First-principles data

Crystal  Symmetry  System  Method  Result
HfGeSi4N8  Pm  +2.4% biaxial strain in the (001) plane, other dimensions held  DFT-PBEsol  nearest-neighbor distance averaged over all atoms 1.782 Å; min. Hf–1NN distance 1.965 Å; longest Hf–X distance (X = first-shell neighbor) 2.039 Å
GeSi4  R3m  -2.25% uniaxial strain along [11-20], other dimensions held  DFT-PBEsol  nearest-neighbor distance averaged over all atoms 2.345 Å; min. Si–1NN distance 2.339 Å; longest Si–X distance (X = first-shell neighbor) 2.391 Å
SnBiGaTe4  -  2D sheet  DFT-PBE  nearest-neighbor distance averaged over all atoms 3.016 Å; vertical height h between the lowest and highest atoms 10.87 Å; a 4.324 Å; average distance from the Ga site to its 6 nearest neighbors 2.975 Å
BiTaO2Se2  -  sheet  DFT-PBE  nearest-neighbor distance averaged over all atoms 2.367 Å; vertical height h between the lowest and highest atoms 3.600 Å; a 3.119 Å; b-axis length 6.722 Å; average distance from the O site to its 2 nearest neighbors 2.044 Å
FeRhNi2  Fm-3m  on the lattice of FeCoNi2  DFT-PBE  nearest-neighbor distance averaged over all atoms 2.449 Å; average distance from the Rh site to its 8 nearest neighbors 2.449 Å
Al4NAsSb2  R3m  on the lattice of Ga4NAsSb2  DFT (LDA)  nearest-neighbor distance averaged over all atoms 2.300 Å; avg. 1NN shell distance (Al site) 2.393 Å
InGaPAs  P-4m2  -3.6% (110) biaxial strain, out-of-plane dimension fixed  DFT-PBE  nearest-neighbor distance averaged over all atoms 2.442 Å; min. Ga–1NN distance 2.385 Å; longest Ga–X distance (X = first-shell neighbor) 2.432 Å
Fe2CoNi  P4mm  +1.5% strain along [100], no Poisson relaxation  DFT-PBEsol  nearest-neighbor distance averaged over all atoms 2.479 Å; min. Fe–1NN distance 2.470 Å; longest Fe–X distance (X = first-shell neighbor) 2.520 Å
TiSnSe2S2  -  sheet  DFT-PBE  nearest-neighbor distance averaged over all atoms 2.520 Å; vertical height h between the lowest and highest atoms 3.019 Å; a 3.589 Å; b-axis length 6.502 Å; average distance from the Ti site to its 6 nearest neighbors 2.536 Å
K2Zn6O7  P42/mnm  -2.4% (001) biaxial strain, out-of-plane dimension fixed  DFT-r2SCAN  nearest-neighbor distance averaged over all atoms 2.017 Å; min. Zn–1NN distance 1.853 Å; longest Zn–X distance (X = first-shell neighbor) 1.993 Å
TlNdTe2  R-3m  cell parameters taken from CsNdTe2  DFT-PBEsol  nearest-neighbor distance averaged over all atoms 3.333 Å; average distance from the Tl site to its 6 nearest neighbors 3.694 Å
TaGeSi  I4mm  +2% strain along [110], no Poisson relaxation  DFT-PBE  nearest-neighbor distance averaged over all atoms 2.733 Å; min. Si–1NN distance 2.721 Å; longest Si–X distance (X = first-shell neighbor) 2.847 Å
ordered Sn0.125Si0.875C  Cm  +1% (001) biaxial strain, out-of-plane dimension fixed  DFT-PBEsol  nearest-neighbor distance averaged over all atoms 1.903 Å; min. Sn–1NN distance 2.096 Å; longest Sn–X distance (X = first-shell neighbor) 2.143 Å
WReSe3Te  -  sheet  DFT-PBE  nearest-neighbor distance averaged over all atoms 2.560 Å; vertical height h between the lowest and highest atoms 3.817 Å; a 3.313 Å; b-axis length 5.824 Å; average distance from the Re site to its 6 nearest neighbors 2.572 Å
fluorite-type titanium dihydride  -  -2.25% (110) biaxial strain, out-of-plane dimension fixed  DFT-PBE  nearest-neighbor distance averaged over all atoms 1.880 Å; min. Ti–1NN distance 1.880 Å; longest Ti–X distance (X = first-shell neighbor) 1.893 Å
Nb3WO8  P2/m  +2% biaxial strain in the (001) plane, other dimensions held  DFT-r2SCAN  nearest-neighbor distance averaged over all atoms 2.022 Å; min. Nb–1NN distance 2.024 Å; longest Nb–X distance (X = first-shell neighbor) 2.115 Å
MgSnGe2Sb4  Cm  +3% strain along [010], no Poisson relaxation  DFT-r2SCAN  nearest-neighbor distance averaged over all atoms 2.855 Å; min. Mg–1NN distance 2.930 Å; longest Mg–X distance (X = first-shell neighbor) 3.537 Å
ordered Ta0.5Nb0.5C  P3m1  cell parameters taken from TaNbN2  DFT-PBE  nearest-neighbor distance averaged over all atoms 2.051 Å; average distance from the C site to its 4 nearest neighbors 2.063 Å
L10 AuAg  P4/mmm  +1% biaxial strain in the (100) plane, other dimensions held  DFT-PBE  nearest-neighbor distance averaged over all atoms 2.910 Å; min. Ag–1NN distance 2.910 Å; longest Ag–X distance (X = first-shell neighbor) 2.966 Å
CaCo2Ge2  I4/mmm  cell parameters taken from CaPd2Ge2  DFT-PBEsol  nearest-neighbor distance averaged over all atoms 2.564 Å; average distance from the Co site to its 4 nearest neighbors 2.380 Å
WGeSi  I4mm  -3.6% strain along [110], no Poisson relaxation  DFT-PBE  nearest-neighbor distance averaged over all atoms 2.597 Å; min. Ge–1NN distance 2.629 Å; longest Ge–X distance (X = first-shell neighbor) 2.705 Å
ZrAgSi2  P4/nmm  [110], [001] shear strain component = +5.4%  DFT-PBEsol  nearest-neighbor distance averaged over all atoms 2.639 Å; min. Zr–1NN distance 2.717 Å; longest Zr–X distance (X = first-shell neighbor) 2.837 Å
ordered In0.5Ga0.5N  P3m1  +4.5% (0001) biaxial strain, out-of-plane dimension fixed  DFT-PBEsol  nearest-neighbor distance averaged over all atoms 2.052 Å; min. Ga–1NN distance 1.956 Å; longest Ga–X distance (X = first-shell neighbor) 2.104 Å
NbNi2Ga  P4/mmm  -  DFT-PBEsol  nearest-neighbor distance averaged over all atoms 2.516 Å; a 2.774 Å; unit cell dimension c 6.642 Å; average distance from the Ga site to its 14 nearest neighbors 2.672 Å